Calculated properties

Calculations on Al in place of Zr paired with a vacancy of O at the 180° domain wall on (010) in polar orthorhombic (Pca21) ZrO2 (with the tetragonal pattern reversed and the polar layers in register, which is locally Pbca, charge +1, defect at (0, 0, 0) and (-0.25, -0.25, -0.25) of the non-polar parent's cell, 3-fold O site, one defect per 54 Å² of wall, wall moving with oxygen crossing the cation plane) with HSE06 on r²SCAN+rVV10 geometries (remark: not checked against measurements) yield a total barrier to moving the same area of domain wall with no defect present of 0.768 eV.

With r²SCAN, we obtain for Ni at the Y position in cubic Y2O3 (6-coordinate Y site, mean Y–O bond length 2.28 Å, spin-only moments 2 μB (charge -1) and 1 μB (charge -2), charge -1 in a higher-lying local minimum) (remark: one vibration describes it poorly; such values missed their lab check) a HR factor, q = -1, starting at the q = -2 geometry of 69, an effective phonon energy ħΩ in charge state -1, along the -1/-2 configuration coordinate of 19 meV and an effective phonon energy ħΩ in charge state -2, along the -1/-2 configuration coordinate of 20 meV.

With rev-vdW-DF2, we obtain for an ordered monolayer of the thiol C6H6S (R-SH → RS* + H*, R = phenyl, H* on a surface anion) on clean rutile TiO2 (110) surface (remark: this kind of calculation missed its lab check; sensitive to the slab's thickness; at one density or more, not every molecule is bonded to the surface; at one density or more, protons moved, so the layer isn't quite the equation's product) a grafting density σ with minimum energy per molecule (σ = 2.61, 3.49 or 5.23) of 2.61 molecules/nm².

With r²SCAN, we obtain for substitutional Mn on Si sites at the (113) twin boundary in C54 TiSi2 (1.4 solute atoms per square nanometre, a-axis shortest, c-axis longest) (remark: not checked against measurements) a lowest segregation energy relative to the same kind of site in bulk TiSi2 (negative if bound) of -1.70 eV.

With r²SCAN-D4//ωB97X-D3(BJ), we obtain for gaseous RhBrCl2 (remark: a ground state's spin is unsure) a ΔEST (triplet minus singlet) of -25.1 kJ/mol and an energy of the quintet relative to the singlet of -11.3 kJ/mol.

Calculations on the product complex of the gas-phase reaction MoH2Cp2 + Si(NH2)4 → MoH2(NH2)Cp + Si(NH2)3(cyclo[CHCHCHCHCH]) (singlet; second reactant: a molecular model of an amino group; surface modeled: silicon nitride) with ωB97X-D3(BJ) yield a r_Si–C (bond formed during the reaction) of 1.89 Å and a Si-C Mayer bond order (bond formed by the reaction) of 0.94.

Calculations on the decomposition of surface-bound CH3CH(CH3)OH to surface-bound CH3CH(CH3)O and H on Rh(111) with 3.0 coadsorbed CH2CHCH2 per nm² (surface cell area 1.01 nm²) with harmonic transition-state theory on RPBE//rev-vdW-DF2 (remark: any barrier to entering the layer is left out; may be too fast, as any rise to the separated fragments isn't counted) yield a log10(sr) at 300 °C, with sr the reactive sticking coefficient without blocking by the layer of -17.0.

With LAK ΔSCF on r²SCAN geometries, we obtain for an O atom (bonded to 2 Hf at 2.19 to 2.29 Å and 3 Ti at 2.21 to 2.38 Å; 1.4 Å outside the electrode's outer plane) in a stack of amorphous HfO2 between TiN(111) electrodes with 5.2 more O per nm² (remark: atoms' shifts narrowly missed their lab check; one small model of the interface; the stack has a lower, rebuilt form; the shift's zero is unsure by a few tenths of an eV) an EB − ⟨EB⟩ for O 1s (average taken in amorphous HfO2, 3–5.5 Å from the metal) of -0.18 eV.

With vdW-DF2, we obtain for MgCp2 adsorbed on bare Ta (110) (0.81 intact molecules per nm²) (remark: the same calculation in r2SCAN+rVV10 missed its lab check; partly dissociated, with a bond stretched by over 18%; at best metastable, as a reacted form is lower in r2SCAN+rVV10) an E_slab+ads − E_slab − E_ads,free of -0.88 eV.

Calculations on S randomly substituted for Si in NiSi in Pnma, No. 62 (c = 12.0/100 per lattice site, or 24% relative to Si sites only, static ions, directional average) with r²SCAN + Kubo-Greenwood on PBEsol geometries yield an electrical resistivity in the T → 0 limit of 105 μΩ cm and a specific residual resistivity of the defects ρ0/c of 8.8 μΩ cm per % of sites.

With optB88-vdW//rev-vdW-DF2, we obtain for the reaction Al(Me-amd)(C2H5)* → Al(Me-amd)* + C2H5* on Al/Ru-terminated RuAl(110) (Me-amd: N,N'-dimethylacetamidinate) (remark: this method puts whole depositions too far uphill) a ΔE_rxn (species adsorbed separately) of 0.07 eV.

With r²SCAN+rVV10 on rescaled PBEsol geometries, we obtain for the lead impurity atom on the (110) facet of Mo in Im-3m, No. 229 (Pb line density of one atom per 8.1 Å of ledge, unreconstructed vicinal (5 4 -1) face with ledges along [1-11] and terraces 11.5 Å across) (remark: this method missed its lab check) an energetic preference for the best step site over the best terrace site (positive for accumulation at steps) of 0.32 eV, a change in step energy per unit length on moving Pb from the terrace to the step of -40 meV/Å, a log10 of the step-to-terrace site occupancy ratio (most stable site of each, dilute Boltzmann estimate at 25 °C) of 5.5, a log10 of the step-to-terrace site occupancy ratio (most stable site of each, dilute Boltzmann estimate at 200 °C) of 3.5 and a log10 of the step-to-terrace site occupancy ratio (most stable site of each, dilute Boltzmann estimate at 400 °C) of 2.4.

With r²SCAN ΔSCF on r²SCAN+rVV10 geometries, we obtain for a Si atom (bonded to 2 C and 2 N, and to O of the surface) of intact adsorbed SiMe2(NMe2)2 on clean (0001) surface of hexagonal La2O3 (surface coverage 0.83 nm⁻²) (remark: not checked against measurements) an initial-state part of the Si 2p3/2 shift (relative to Si bonded to 2 N and 2 C in gaseous SiMe2(NMe2)2) of 0.34 eV.

Calculations on interstitial C at the Σ3 (111)[1-10] symmetric tilt grain boundary in fluorite NiSi2 (one solute atom per 0.88 nm²) with r²SCAN (remark: not checked against measurements) yield a Rice-Wang strengthening energy per solute atom (positive = strengthening, negative = embrittling), solute in its most stable site on either fracture surface of 0.01 eV and a ΔW_sep (solute at its lowest-energy fracture-surface site) of 0.00 J/m^2.

With LC-ωPBE-D3(BJ)/SMD//B3LYP-D4, we obtain for aqueous scission of the Si-Si bond in SiH(OH)-Si by water, assisted by H3PO4, on the edge of a 10-atom silicon cage terminated with H, a cluster model of Si (100) (3 additional explicit water molecules, 1 M etchant, associative mechanism) (remark: this method missed its lab check; the change with temperature is unreliable) a log10 k (Eyring, per bond, k in s⁻¹, 80 °C, 1 M etchant) of -5.5 and a log10 k (Eyring, per bond, k in s⁻¹, 160 °C, 1 M etchant) of -4.2.

With r²SCAN+rVV10//rev-vdW-DF2, we obtain for acac(ads) → CH3CCHC(CH3)O(ads) + O(ads) on CoSi2(110) with mixed Co/Si termination (acac: acetylacetonate) (remark: not checked against measurements) a ΔE_rxn (species adsorbed separately) of -1.37 eV.

Calculations on a Zn atom (with a share of the trapped electrons; neighbours O at 1.98, 2.08 and 2.16 Å; nearest metal Zn at 2.58 Å; 1.58 Å from the defect) at an O vacancy with one H 2.2 Å away (charge -1; as H on metal; the missing O was bonded to 4 Zn; the metals nearest to the vacant site are Zn at 1.6 Å, Zn at 1.6 Å, Zn at 1.9 Å, Zn at 2.3 Å and Zn at 3.4 Å) in In-Zn-O in the amorphous phase (In:Zn at. ratio 1:5) with r²SCAN (remark: a learned potential made the glass; it may ionize in a larger cell; metals trap two of the electrons, and in HSE06 such forms are almost never as stable as charge +1) yield a sphere-projected s population difference for the same atom (defective minus defect-free) of 0.06.

With r²SCAN on HSE06 geometries, we obtain for a defect pair of Mg at the Hf position and Ta at the Hf position in monoclinic HfO2 (charge 0, spin 1/2, about C1 symmetry, nucleus: Hf with 7 O at 2.03 to 2.21 Å, 2.17 Å from the atom with the most spin) (remark: this charge is never the stable one; the isotropic part lacks core polarization) an isotropic hyperfine coupling constant of ¹⁷⁷Hf of -19.2 MHz and a ¹⁷⁷Hf dipolar HFC A_dip (A∥ = A_iso + 2A_dip) of -0.81 MHz.

With rev-vdW-DF2, we obtain for the dissociation of adsorbed CH3CCHC into adsorbed CH2CCHC and H on Ir(100) a dTS(C-H), breaking bond of 1.53 Å, a magnitude of the TS imaginary frequency with the slab atoms held fixed of 832 1/cm, a transition-state net Bader charge of the adsorbate of -0.43 e and a ZPE difference between transition state and initial state of -0.16 eV.

With TASK, we obtain for Si on C's site near the interface of nitrided SiO2 on the polar faces of 4H-SiC (3.8 Å into the 4H-SiC from interface 1, the Si face, (0001), of 4H-SiC against nitrided SiO2, at a site bonded to 4 Si) (remark: one site in one model; the same calculation in HSE06 missed its lab check) an effective electron correlation energy, U_eff, of the defect in charge state +1 of 0.54 eV.

With HSE06 on r²SCAN+rVV10 geometries, we obtain for orthorhombic antipolar HfO2 (space group No. 61, Pbca) containing indium on 6.25% of its cation sites and charge-balancing oxygen vacancies on 1.56% of its O sites (in-plane cell vectors of the polar phase's (111) plane scaled by 0% biaxial strain, own orientation of lowest energy, one special quasi-random Hf30In2O63 cell) (remark: not checked against measurements) an E_HOMO − E_HOMO(polar Pca2_1 film), anion-aligned of -0.11 eV and a CBM position referenced to the CBM of the polar Pca21 film, using anion alignment of 0.11 eV.

Calculations on Re at the Ga position in InGaZnO4 in P2/m, No. 10 (Ga and Zn ordered in rows, charge +1, spin 3/2, about C1 symmetry, nucleus: In with 6 O at 2.14 to 2.24 Å, 3.64 Å from the atom with the most spin) with r²SCAN on HSE06 geometries yield a CQ(¹¹⁵In) of 147 MHz and a N↑ − N↓ in the atom's Voronoi cell of 0.007 electrons.

Calculations on polar o-phase ZrO2 (Pca2_1) doped with Sr on 3.12% of cation sites, with 1.56% of the O sites vacant for charge compensation and a further 1.56% vacant uncompensated (fully relaxed, single Zr31SrO62 SQS) with r²SCAN (remark: not checked against measurements) yield an εr^S (static, mean) of 26.3, a ⟨ε∞⟩ of 5.16, a static relative permittivity εr along the long axis a at constant strain of 22.2, a strain-clamped static dielectric constant εbb of 27.6 and a static k value along the polar c axis at fixed strain of 29.1.

Calculations on Cr on B's site in BN in F-43m (charge -2, spin 5/2, about Td symmetry) with PBEsol on HSE06 geometries yield a total boron spin population of 0.90 electrons, a total chromium spin population of 3.29 electrons and a total nitrogen spin population of 0.81 electrons.

Calculations on a Cl atom (bonded to Si of the surface) of reacted SiH2Cl2 (split into ClH2Si (on Si) and Cl (on Si)) on bare Si(111), with adatoms and rest atoms (2×2) (surface coverage 0.65 nm⁻²) with r²SCAN ΔSCF on r²SCAN+rVV10 geometries (remark: its lab check passed, but had no case like this; the real surface's full reconstruction is left out; other products may be lower) yield a BE(Cl 2p3/2) relative to E_vac of the surface prior to adsorption (single-line experimental calibration) of 203.76 eV.

Calculations on SiF4 on the unhydroxylated clean wz-ZnO(10-10) surface (0.75 intact molecules per nm²) with r²SCAN+rVV10 yield a surface distortion energy of 0.80 eV, an adsorbate strain energy (distortion/interaction analysis) of 3.51 eV, an adsorbate-surface interaction energy relative to the deformed fragments of -6.21 eV, a nonlocal dispersion contribution to the adsorption energy of -0.27 eV, a ΔZPE_ads of 0.02 eV and a highest normal-mode wavenumber of the adsorbate in the harmonic approximation of 991 1/cm.

With PBEsol on HSE06 geometries, we obtain for a defect pair of Mg at the Al position and Zn at the Al position in alpha-Al2O3 in R-3c, No. 167 (charge -1, spin 1/2, about C1 symmetry, nucleus: Zn with 6 O at 1.92 to 2.13 Å, part of the defect, 2.08 Å from the atom with the most spin) (remark: HSE06, which gave the structure, may spread the hole too far) a quadrupole coupling constant of ⁶⁷Zn of 26.9 MHz and a N↑ − N↓ in the atom's Voronoi cell of 0.126 electrons.

With RPBE ΔSCF on r²SCAN+rVV10 geometries, we obtain for a surface Ti atom (bonded to 5 N and H, and to B of the adsorbate; 0.1 Å below the adsorbate-free surface's top heavy atom) beside the adsorbed product of the step BH3 → BH2* + H* on bare TiN(100) (coverage 0.86 per nm²) (remark: its lab check passed, but had no case like this; the product may have lower forms) a Ti 2p3/2 core-level shift with respect to the substrate line of 0.11 eV.

With PBE0-D3(BJ) on r²SCAN+rVV10 geometries, we obtain for one Kr atom in non-crystalline Ga2O3 (at one cell's bottleneck, in a ring of 6 Ga and 6 O atoms, centred 1.96 Å from the nearest atom of the undisturbed glass, closest contact Kr to O 2.52 Å) (remark: not checked against measurements; a learned potential made the glass; bonds of the glass change; the barrier is only a lower bound for its path; a lower path may be missing) an activation energy for permeation, from the gas phase to the top of the easiest path through the glass of 4.78 eV and an overall diffusion barrier along the optimal minimum-energy path (MEP) through the glass, referenced to the lowest-energy site of 3.52 eV.

Calculations on the reaction of the HF2⁻ anion with SiH2(GeH3)–GeH3 (model compound for SiGe) that cleaves the Si–Ge linkage in water (2 additional explicit water molecules, 1 M etchant, associative pathway, not the lowest path found) with LC-ωPBE-D3(BJ)/SMD//B3LYP-D4 (remark: this method missed its lab check; ωB97M-V's barriers for Ge and SiGe are far above those from measured etch rates) yield a Gibbs energy of activation at 25 °C taken as the largest increase from the reactants or any preceding minimum of 108.1 kJ/mol.

Calculations on the HfSSe-on-GaSe heterobilayer in the AbbA CbA stacking, HfSSe planes Se-Hf-S bottom to top (stacking listed bottom to top, anions in uppercase, layers strained to a common in-plane lattice constant) with HSE06 on r²SCAN+rVV10 geometries (remark: not checked against measurements) yield a calculated band gap of 1.4 eV.

Calculations on a Cl atom (bonded to Mo) of intact adsorbed MoCl5 on bare cubic TaN(100), distorted (coverage 0.65 per nm²) with r²SCAN ΔSCF on r²SCAN+rVV10 geometries (remark: not checked against measurements; the thin slab distorts; the surface is metastable, as it has a lower form; may be in another magnetic state; the slab is probably too thin, so it may be 0.4 eV off) yield a ΔBE(Cl 2p3/2) vs. Cl bonded to H in HCl(g) (adsorbate-free surface work function Φ added) of -6.79 eV, a Cl 2p3/2 BE shift, initial-state part (adsorbate-free surface WF added, reference: Cl bonded to H in gas-phase HCl) of -3.19 eV and a Cl 2p3/2 BE shift due to final-state effects, referenced to Cl bound to H in HCl vapor (WF of the adsorbate-free surface added to the BE) of -3.60 eV.